Simulation summary

| Formula | Space group | Functional | Remark | Result |
|---|---|---|---|---|
| LaPdGe₂Si | I4mm | DFT-r2SCAN | - | volume 20 Å³ per atom |
| Zr3Mn2Ag | P4/mmm | DFT-r2SCAN | - | free-carrier plasma energy without interband screening 4.70 eV; minimum principal-axis bare plasma energy ħω_p,min 4.20 eV; lowest plasmon energy ħω_pl 13.97 eV; quasi-static Q_LSPR (−ε1/ε2) at 633 nm 0.29; solar absorptance of an opaque sample 40 %; T_vis of a 10 nm film 27 % |
| SrPdAl₄ | Cmcm | DFT-r2SCAN | - | ε2 at 0.5 eV excluding the intraband (Drude) term 65; ε2 at 0.75 eV excluding the intraband (Drude) term 55; ε2 at 1 eV excluding the intraband (Drude) term 38; ε2 at 1.25 eV excluding the intraband (Drude) term 34; ε2 at 1.5 eV excluding the intraband (Drude) term 26; ε2 at 2 eV excluding the intraband (Drude) term 22 |
| CaY₄Al₅ | P4/mmm | DFT-r2SCAN | metallic, and in good metals electrons carry most of the heat | K/μ 1.62; longitudinal speed of sound 5.38 km/s; transverse wave speed cT 3.13 km/s; average elastic wave velocity vm 3.47 km/s; ΘD 360 K; κ_min 0.78 W m-1 K-1 |
| LaSc₂Cu₆ | P6/mmm | DFT-r2SCAN | - | intraband plasma frequency 4.55 eV; rms Fermi velocity ⟨v_F²⟩^(1/2) 4.36 ×10⁵ m/s; ρλ 11.1 ×10⁻¹⁶ Ω m²; smallest principal plasma frequency 4.18 eV; max. plasma freq. 4.72 eV; figure of merit ρλ along the optimal transport axis 11.0 ×10⁻¹⁶ Ω m² |
| Sr₂Au₅Zn₂ | P4/mmm | DFT-r2SCAN | - | occupation n_5d per Au atom 9.8; Au 5d-band center vs. EF (occupied states) -4.53 eV; occupation n_3d per Zn atom 10; Zn 3d-band center vs. EF (occupied states) -7.51 eV |
| Nb₂Ru₅GeB₂ | P4/mbm | DFT-r2SCAN | - | ε2 at 3 eV excluding the intraband (Drude) term 24; ε2 at 5 eV excluding the intraband (Drude) term 15 |
| NaPbP3O9 | P-1 | DFT-r2SCAN | - | occupation n_6s per Pb atom 1.9; occupied Pb 6s band center relative to the valence band maximum -4.43 eV; occupation n_6p per Pb atom 0.8; occupied Pb 6p band center relative to the valence band maximum -3.82 eV; occupation n_3p per P atom 1.1; occupied P 3p band center relative to the valence band maximum -5.86 eV |
| Ba₃Pd₉Sn₂ | Immm | DFT-r2SCAN | - | avg. Bader charge (Ba) 1.29 e; avg. Bader charge (Pd) -0.51 e; avg. Bader charge (Sn) 0.38 e |
| KBa2Ta3O10 | P4/mmm | DFT-r2SCAN | - | volume 15 Å³ per atom |
| LaIrIn | Pnma | DFT-r2SCAN | - | formation energy from the elements -0.8 eV atom⁻¹ |
| YSc₂PtGa₃Ge₂ | Amm2 | DFT-r2SCAN | - | D(EF) 0.43 per eV per atom |
| C₁₅H₁₄N₄O₆ | P1̄ | r2SCAN+rVV10 | - | computed smallest valence-to-conduction band separation at the same k-point 1.56 eV |
| Tl₄InSbCl₁₂ | P4/mmm | r2SCAN+rVV10 shifted to the HSE06 gap | - | index of refraction at 589 nm for light polarized perpendicular to the c-axis 2.08; real part of the refractive index for E ∥ c at 589 nm 2.12 |
| CsSmS₂ | P6₃/mmc | r2SCAN+rVV10 | 4f levels left out | first-order pressure coefficient of the electronic gap -36.6 meV/GPa; computed band gap volume deformation potential 1.67 eV; computed hydrostatic deformation potential of the lowest direct gap (dE/d ln V) 2.24 eV; bulk modulus B 45.5 GPa |
| ScPaSe₄ | C2/m | r2SCAN+rVV10 | - | Sc-site Vzz 0.73 ×10²¹ V/m²; ηQ(Sc) 0.04; Sc quadrupolar coupling constant CQ (absolute value) 3.90 MHz; highest Sc NQR frequency 0.835 MHz; Pa-site Vzz 16.7 ×10²¹ V/m²; ηQ(Pa) 0.46 |
| Nb₂BC | Cmcm | DFT-r2SCAN | - | optical reflectivity R at 450 nm 51 %; optical reflectivity R at 550 nm 50 %; optical reflectivity R at 633 nm 49 %; optical reflectivity R at 650 nm 48 % |
| Pt₁₂AgIn₃ | P4/mmm | DFT-r2SCAN | - | avg. Bader charge (Pt) -0.32 e; avg. Bader charge (Ag) 0.35 e; avg. Bader charge (In) 1.16 e |
| SrMg₃GeN₄ | I4₁/a | DFT-r2SCAN | - | elastic stiffness C16 -3.4 GPa |
| Te₂I₂Br₂ | P1 | r2SCAN+rVV10 | - | effective electron mass at 16° to the [11̄1] direction 0.25 mₑ; effective electron mass at 10° to the [110] direction 1.1 mₑ; effective electron mass at 19° to the [101̄] direction 2.2 mₑ |
| Ba₃BiTe₂O₉ | P3̄m1 | DFT-r2SCAN | - | density of states at the Fermi energy including spin-orbit interaction 0.14 per eV per atom |
| KCdAsBr6 | P312 | r2SCAN+rVV10 | - | occupation n_3p per K atom 6.0; occupied K 3p band center relative to the valence band maximum -12.09 eV; occupation n_4d per Cd atom 10; occupied Cd 4d band center relative to the valence band maximum -7.17 eV; occupation n_4s per As atom 2.0; occupied As 4s band center relative to the valence band maximum -9.19 eV |
| YNiIn₂ | Cmcm | DFT-r2SCAN | - | minimum Ni–In interatomic distance 2.65 Å; minimum Y–Ni interatomic distance 2.93 Å |
| HfNb₃Mo₂ | P4/mmm | DFT-r2SCAN | - | ε2 at 0.5 eV excluding the intraband (Drude) term 105; ε2 at 0.75 eV excluding the intraband (Drude) term 59; ε2 at 1 eV excluding the intraband (Drude) term 35; ε2 at 1.25 eV excluding the intraband (Drude) term 34; ε2 at 1.5 eV excluding the intraband (Drude) term 35; ε2 at 2 eV excluding the intraband (Drude) term 32 |
| Sr₆SnSi₂ | Immm | DFT-r2SCAN | - | volume 36 Å³ per atom |
| HfTaAs | Pnma | DFT-r2SCAN | - | occupation n_4p per As atom 3.6; As 4p-band center vs. EF (occupied states) -5.20 eV |
| Cs2LiCuCl6 | I4/mmm | r2SCAN + spin-orbit coupling | - | spin splitting of the valence band 0.00 meV; spin-splitting coefficient αVB 0.00 eV Å; conduction band spin-splitting energy 0.00 meV; conduction band spin splitting parameter αc 0.00 eV Å |
| Mg₅In₄Ga₂ | Pbam | DFT-r2SCAN | - | intraband plasma frequency 6.19 eV; rms Fermi velocity ⟨v_F²⟩^(1/2) 9.96 ×10⁵ m/s; ρλ 13.5 ×10⁻¹⁶ Ω m²; smallest principal plasma frequency 5.22 eV; max. plasma freq. 7.68 eV; figure of merit ρλ along the optimal transport axis 9.54 ×10⁻¹⁶ Ω m² |
| Sc₄Ru₃Ir | I4/mmm | DFT-r2SCAN | - | shear elastic modulus 66.8 GPa; Young's modulus E 176 GPa; Poisson's ratio ν 0.32; mass per unit volume 8.59 g/cm³; bulk modulus B 159 GPa; universal anisotropy 0.34 |
| CsFePO₄·6H₂O | P1 | r2SCAN+U shifted to the HSE06 gap | - | lowest photon energy with direct absorption coefficient α_dir ≥ 1 μm⁻¹ 6.12 eV; computed optical absorption onset relative to Eg 2.28 eV; lowest photon energy with direct absorption coefficient α_dir ≥ 10 μm⁻¹ 7.36 eV; α_dir(589 nm) 0.00 per μm; ideal solar conversion efficiency of a 0.5 micron thick PV cell without phonon-assisted absorption 0.0 % |
| SrNi2Al5 | Immm | DFT-r2SCAN | metallic, and in good metals electrons carry most of the heat | K/μ 1.42; longitudinal speed of sound 6.32 km/s; transverse wave speed cT 3.81 km/s; average elastic wave velocity vm 4.21 km/s; ΘD 484 K; κ_min 1.2 W m-1 K-1 |
| In₂ZrBr₂Cl₄ | C2/m | r2SCAN+rVV10 | - | minimum Zr–Cl interatomic distance 2.46 Å; minimum Zr–Br interatomic distance 2.64 Å; minimum In–Cl interatomic distance 3.27 Å |